- cristobalite-like GeSe2 in I-42d, Bi on Ge's site: DFT-HSE06 (remark: a charge may not be stable; this method missed its lab check on levels) zero-phonon energy for electron capture at a centre of charge 0 1.54 eV, E_rel (e⁻ capture at q = 0) 0.51 eV, average phonon energy ⟨ħω⟩ for electron trapping at a defect of charge 0 17 meV, lower bound on the HR factor for electron capture at charge 0 29.6, classical electron capture barrier for charge state 0 0.52 eV, PL peak position for radiative electron capture by the 0 charge state 1.03 eV
- Bi₃SbTe₆ in R3̄m, Crᵢ, atomically ordered alloy: DFT-HSE06 (remark: a lower state may be missing; this method missed its lab check on levels) zero-phonon energy for electron capture at a centre of charge +2 0.38 eV, E_rel (e⁻ capture at q = +2) 0.09 eV, PL peak position for radiative electron capture by the +2 charge state 0.29 eV, PL FWHM (300 K, electron capture, initial charge +2) 0.16 eV
- ZnTe, vanadium at the zinc position: DD-RSH-CAM (remark: this method missed its lab check on levels) zero-phonon energy for electron capture at a centre of charge +1 2.32 eV, E_rel (e⁻ capture at q = +1) 0.25 eV, average phonon energy ⟨ħω⟩ for electron trapping at a defect of charge +1 21 meV, lower bound on the HR factor for electron capture at charge +1 12.2, classical electron capture barrier for charge state +1 4.28 eV, PL peak position for radiative electron capture by the +1 charge state 2.07 eV
- MgAl₂O₄ spinel, Gd_Mg: r2SCAN with HSE06 band edges + a polaron self-interaction correction (remark: this method missed its lab check on levels) ZPL energy for hole capture by the 0 charge state 6.83 eV, reorganisation energy λ for hole capture by a centre of charge 0 1.22 eV, average phonon energy ⟨ħω⟩ for hole trapping at a defect of charge 0 72 meV, S (Huang–Rhys, lower bound) for h⁺ capture at q = 0 17.1, classical barrier height Eb for nonradiative h⁺ capture at q = 0 6.40 eV, emission linewidth at 300 K for hole capture by the 0 charge state 0.74 eV
- ordered Ga₀.₈₇₅Al₀.₁₂₅As in F4̄3m, K_Al, atomically ordered alloy: DD-RSH-CAM (remark: may be too deep; a charge may not be stable) zero-phonon energy for electron capture at a centre of charge -1 0.83 eV, E_rel (e⁻ capture at q = -1) 0.41 eV, average phonon energy ⟨ħω⟩ for electron trapping at a defect of charge -1 14 meV, lower bound on the HR factor for electron capture at charge -1 28.7, classical electron capture barrier for charge state -1 0.11 eV, PL peak position for radiative electron capture by the -1 charge state 0.42 eV
- luzonite Ga₀.₇₅Al₀.₂₅As, Ni_Ga, atomically ordered alloy: DFT-HSE06 (remark: a charge may not be stable; this method missed its lab check on levels) ZPL energy for hole capture by the -2 charge state 1.45 eV, reorganisation energy λ for hole capture by a centre of charge -2 0.17 eV, average phonon energy ⟨ħω⟩ for hole trapping at a defect of charge -2 21 meV, S (Huang–Rhys, lower bound) for h⁺ capture at q = -2 8.1, classical barrier height Eb for nonradiative h⁺ capture at q = -2 2.37 eV, emission peak energy for radiative hole capture in charge state -2 1.27 eV
- YAl₃N₄ in Cm, Bᵢ, atomically ordered alloy: DD-RSH-CAM (remark: a lower state may be missing; the guest may have taken a host atom's site; a charge may not be stable; this method missed its lab check on levels) ZPL energy for hole capture by the +2 charge state 3.00 eV, reorganisation energy λ for hole capture by a centre of charge +2 0.84 eV, average phonon energy ⟨ħω⟩ for hole trapping at a defect of charge +2 64 meV, S (Huang–Rhys, lower bound) for h⁺ capture at q = +2 13.2, classical barrier height Eb for nonradiative h⁺ capture at q = +2 1.38 eV, emission peak energy for radiative hole capture in charge state +2 2.15 eV
- ordered Mg₀.₅Zn₀.₅Se in P4̄m2, Sb_Se, atomically ordered alloy: r2SCAN+rVV10 with HSE06 band edges (remark: this method missed its lab check on levels) ZPL energy for hole capture by the -1 charge state 1.61 eV, reorganisation energy λ for hole capture by a centre of charge -1 0.42 eV, average phonon energy ⟨ħω⟩ for hole trapping at a defect of charge -1 28 meV, S (Huang–Rhys, lower bound) for h⁺ capture at q = -1 14.8, classical barrier height Eb for nonradiative h⁺ capture at q = -1 0.83 eV, emission linewidth at 300 K for hole capture by the -1 charge state 0.36 eV
- rhombohedral Bi₂Te₃, Ta_Bi: r2SCAN+rVV10 with HSE06 band edges (remark: a charge may not be stable; this method missed its lab check on levels) ZPL energy for hole capture by the +1 charge state 0.59 eV, reorganisation energy λ for hole capture by a centre of charge +1 0.12 eV, emission linewidth at 300 K for hole capture by the +1 charge state 0.19 eV
- Mg3CdTe4 in P-43m, interstitial N, an ordered alloy: DD-RSH-CAM (remark: a lower state may be missing; this method missed its lab check on levels) ZPL energy for hole capture by the -1 charge state 1.84 eV, reorganisation energy λ for hole capture by a centre of charge -1 0.91 eV, average phonon energy ⟨ħω⟩ for hole trapping at a defect of charge -1 29 meV, classical barrier height Eb for nonradiative h⁺ capture at q = -1 0.24 eV, emission peak energy for radiative hole capture in charge state -1 0.93 eV, emission linewidth at 300 K for hole capture by the -1 charge state 0.54 eV
- B₄C in Cm, Mnᵢ: DFT-HSE06 (remark: a lower state may be missing; this method missed its lab check on levels) ZPL energy for hole capture by the 0 charge state 1.97 eV, reorganisation energy λ for hole capture by a centre of charge 0 0.22 eV, average phonon energy ⟨ħω⟩ for hole trapping at a defect of charge 0 93 meV, S (Huang–Rhys, lower bound) for h⁺ capture at q = 0 2.4, classical barrier height Eb for nonradiative h⁺ capture at q = 0 3.50 eV, emission peak energy for radiative hole capture in charge state 0 1.75 eV
- hexagonal CdSe, Pdᵢ: DFT-HSE06 (remark: a lower state may be missing; this method missed its lab check on levels) zero-phonon energy for electron capture at a centre of charge +1 1.02 eV, E_rel (e⁻ capture at q = +1) 0.31 eV, average phonon energy ⟨ħω⟩ for electron trapping at a defect of charge +1 19 meV, lower bound on the HR factor for electron capture at charge +1 16.6, classical electron capture barrier for charge state +1 0.40 eV, PL peak position for radiative electron capture by the +1 charge state 0.71 eV
- MgZn3Se4 in P-43m, Re on Mg's site, an ordered alloy: DD-RSH-CAM zero-phonon energy for electron capture at a centre of charge +2 2.43 eV, E_rel (e⁻ capture at q = +2) 0.27 eV, average phonon energy ⟨ħω⟩ for electron trapping at a defect of charge +2 24 meV, lower bound on the HR factor for electron capture at charge +2 11.2, classical electron capture barrier for charge state +2 4.37 eV, PL peak position for radiative electron capture by the +2 charge state 2.16 eV
- Al₇BN₈ in Cm, Na_Al, alloy with ordered site occupancy, 4b crystallographic site with 4 adjacent nitrogen atoms, 1.90 Å away on average: r2SCAN with HSE06 band edges + a polaron self-interaction correction (remark: a lower state may be missing) zero-phonon energy for electron capture at a centre of charge -1 2.78 eV, E_rel (e⁻ capture at q = -1) 0.71 eV, average phonon energy ⟨ħω⟩ for electron trapping at a defect of charge -1 83 meV, lower bound on the HR factor for electron capture at charge -1 8.5, classical electron capture barrier for charge state -1 1.51 eV, PL FWHM (300 K, electron capture, initial charge -1) 0.60 eV
- Si₂CN₄ in Aea2, Ruᵢ: DD-RSH-CAM (remark: a lower state may be missing; this method missed its lab check on levels) ZPL energy for hole capture by the 0 charge state 4.10 eV, reorganisation energy λ for hole capture by a centre of charge 0 1.68 eV, average phonon energy ⟨ħω⟩ for hole trapping at a defect of charge 0 73 meV, S (Huang–Rhys, lower bound) for h⁺ capture at q = 0 22.9, classical barrier height Eb for nonradiative h⁺ capture at q = 0 0.88 eV, emission peak energy for radiative hole capture in charge state 0 2.42 eV
- rutile GeO₂, Ir_Ge: r2SCAN with HSE06 band edges zero-phonon energy for electron capture at a centre of charge +1 2.05 eV, E_rel (e⁻ capture at q = +1) 0.62 eV, average phonon energy ⟨ħω⟩ for electron trapping at a defect of charge +1 87 meV, lower bound on the HR factor for electron capture at charge +1 7.1, classical electron capture barrier for charge state +1 0.83 eV, PL FWHM (300 K, electron capture, initial charge +1) 0.56 eV
- tetragonal BaTiO₃ in P4mm, vanadium at the titanium position: DFT-HSE06 (remark: the perfect host is probably unstable at 0 K; this method missed its lab check on levels) ZPL energy for hole capture by the 0 charge state 1.98 eV, reorganisation energy λ for hole capture by a centre of charge 0 1.35 eV, average phonon energy ⟨ħω⟩ for hole trapping at a defect of charge 0 64 meV, S (Huang–Rhys, lower bound) for h⁺ capture at q = 0 21.0, classical barrier height Eb for nonradiative h⁺ capture at q = 0 0.08 eV
- ordered Sc₀.₁₂₅Al₀.₈₇₅N in Cm, Re_Al, atomically ordered alloy, substitution at the 2a Wyckoff site, 4 neighbouring N atoms, average site–N distance 1.91 Å: DD-RSH-CAM zero-phonon energy for electron capture at a centre of charge +2 3.22 eV, E_rel (e⁻ capture at q = +2) 0.69 eV, average phonon energy ⟨ħω⟩ for electron trapping at a defect of charge +2 87 meV, lower bound on the HR factor for electron capture at charge +2 7.9, classical electron capture barrier for charge state +2 2.32 eV, PL peak position for radiative electron capture by the +2 charge state 2.53 eV
- rhombohedral Bi₂Se₃ in R3̄m, Feᵢ: r2SCAN+rVV10 with HSE06 band edges (remark: a lower state may be missing; this method missed its lab check on levels) ZPL energy for hole capture by the +2 charge state 0.42 eV
- rhombohedral YOF, Fe_Y: DD-RSH-CAM (remark: this method missed its lab check on levels) ZPL energy for hole capture by the -1 charge state 5.10 eV, reorganisation energy λ for hole capture by a centre of charge -1 1.68 eV, average phonon energy ⟨ħω⟩ for hole trapping at a defect of charge -1 61 meV, S (Huang–Rhys, lower bound) for h⁺ capture at q = -1 27.7, classical barrier height Eb for nonradiative h⁺ capture at q = -1 1.74 eV, emission peak energy for radiative hole capture in charge state -1 3.42 eV
- CdTe, Pᵢ: DD-RSH-CAM (remark: a lower state may be missing; a charge may not be stable; this method missed its lab check on levels) ZPL energy for hole capture by the 0 charge state 1.11 eV, reorganisation energy λ for hole capture by a centre of charge 0 0.89 eV
- bixbyite Dy₂O₃, Br_O: DFT-HSE06 (remark: a lower state may be missing; this method missed its lab check on levels) ZPL energy for hole capture by the 0 charge state 4.74 eV, reorganisation energy λ for hole capture by a centre of charge 0 1.05 eV, average phonon energy ⟨ħω⟩ for hole trapping at a defect of charge 0 49 meV, S (Huang–Rhys, lower bound) for h⁺ capture at q = 0 21.6, classical barrier height Eb for nonradiative h⁺ capture at q = 0 3.21 eV, emission peak energy for radiative hole capture in charge state 0 3.68 eV
- In3AlAs4 in P-43m, Rh on Al's site, an ordered alloy: r2SCAN+rVV10 with HSE06 band edges ZPL energy for hole capture by the 0 charge state 0.54 eV, reorganisation energy λ for hole capture by a centre of charge 0 0.11 eV, average phonon energy ⟨ħω⟩ for hole trapping at a defect of charge 0 19 meV, S (Huang–Rhys, lower bound) for h⁺ capture at q = 0 6.1, classical barrier height Eb for nonradiative h⁺ capture at q = 0 0.39 eV, emission linewidth at 300 K for hole capture by the 0 charge state 0.19 eV
- ordered In₀.₁₂₅Al₀.₈₇₅N in Cm, Sc_Al, atomically ordered alloy, substitution at the 2a Wyckoff site, 4 neighbouring N atoms, average site–N distance 1.91 Å: DD-RSH-CAM zero-phonon energy for electron capture at a centre of charge +1 4.83 eV, E_rel (e⁻ capture at q = +1) 0.63 eV, average phonon energy ⟨ħω⟩ for electron trapping at a defect of charge +1 69 meV, lower bound on the HR factor for electron capture at charge +1 9.1, classical electron capture barrier for charge state +1 7.01 eV, PL peak position for radiative electron capture by the +1 charge state 4.20 eV
- ordered Mg₀.₁₂₅Zn₀.₈₇₅Se in F4̄3m, Mnᵢ, atomically ordered alloy: DD-RSH-CAM (remark: a lower state may be missing; this method missed its lab check on levels) ZPL energy for hole capture by the +1 charge state 2.82 eV, reorganisation energy λ for hole capture by a centre of charge +1 1.00 eV, average phonon energy ⟨ħω⟩ for hole trapping at a defect of charge +1 19 meV, S (Huang–Rhys, lower bound) for h⁺ capture at q = +1 53.0, classical barrier height Eb for nonradiative h⁺ capture at q = +1 0.83 eV, emission peak energy for radiative hole capture in charge state +1 1.82 eV
- ferroelectric LiTaO3 in R3c, Cd on Li's site: DD-RSH-CAM (remark: not converged with the cell's size; this method missed its lab check on levels) ZPL energy for hole capture by the 0 charge state 6.23 eV, reorganisation energy λ for hole capture by a centre of charge 0 0.82 eV, average phonon energy ⟨ħω⟩ for hole trapping at a defect of charge 0 93 meV, S (Huang–Rhys, lower bound) for h⁺ capture at q = 0 8.8, classical barrier height Eb for nonradiative h⁺ capture at q = 0 8.98 eV, emission peak energy for radiative hole capture in charge state 0 5.41 eV
- AlSb, Pd_Al: DFT-HSE06 ZPL energy for hole capture by the -2 charge state 1.09 eV, reorganisation energy λ for hole capture by a centre of charge -2 0.12 eV, average phonon energy ⟨ħω⟩ for hole trapping at a defect of charge -2 27 meV, S (Huang–Rhys, lower bound) for h⁺ capture at q = -2 4.6, classical barrier height Eb for nonradiative h⁺ capture at q = -2 1.89 eV, emission peak energy for radiative hole capture in charge state -2 0.97 eV
- tetragonal PbTiO3 in P4mm, Pt on Pb's site: r2SCAN with HSE06 band edges (remark: a charge may not be stable) zero-phonon energy for electron capture at a centre of charge +1 2.79 eV, E_rel (e⁻ capture at q = +1) 0.88 eV, average phonon energy ⟨ħω⟩ for electron trapping at a defect of charge +1 67 meV, lower bound on the HR factor for electron capture at charge +1 13.2, classical electron capture barrier for charge state +1 1.04 eV, PL FWHM (300 K, electron capture, initial charge +1) 0.62 eV
- ordered In₀.₂₅Al₀.₇₅P in P4̄3m, Mn_Al, atomically ordered alloy: r2SCAN with HSE06 band edges (remark: this method missed its lab check on levels) zero-phonon energy for electron capture at a centre of charge 0 1.56 eV, E_rel (e⁻ capture at q = 0) 0.26 eV, average phonon energy ⟨ħω⟩ for electron trapping at a defect of charge 0 36 meV, lower bound on the HR factor for electron capture at charge 0 7.2, classical electron capture barrier for charge state 0 1.66 eV, PL FWHM (300 K, electron capture, initial charge 0) 0.29 eV
- ferroelectric LiNbO₃, Gd_Li: DD-RSH-CAM ZPL energy for hole capture by the +1 charge state 5.10 eV, reorganisation energy λ for hole capture by a centre of charge +1 0.80 eV, average phonon energy ⟨ħω⟩ for hole trapping at a defect of charge +1 84 meV, S (Huang–Rhys, lower bound) for h⁺ capture at q = +1 9.5, classical barrier height Eb for nonradiative h⁺ capture at q = +1 5.81 eV, emission peak energy for radiative hole capture in charge state +1 4.30 eV
- cubic CdS in F4̄3m, Pt_Cd: r2SCAN with HSE06 band edges zero-phonon energy for electron capture at a centre of charge +1 1.16 eV, E_rel (e⁻ capture at q = +1) 0.22 eV, average phonon energy ⟨ħω⟩ for electron trapping at a defect of charge +1 41 meV, classical electron capture barrier for charge state +1 1.01 eV, PL FWHM (300 K, electron capture, initial charge +1) 0.27 eV
- ordered Ga₀.₅Al₀.₅Sb in P4̄m2, As_Ga, atomically ordered alloy: DFT-HSE06 zero-phonon energy for electron capture at a centre of charge +1 0.58 eV, E_rel (e⁻ capture at q = +1) 0.07 eV, PL peak position for radiative electron capture by the +1 charge state 0.51 eV, PL FWHM (300 K, electron capture, initial charge +1) 0.14 eV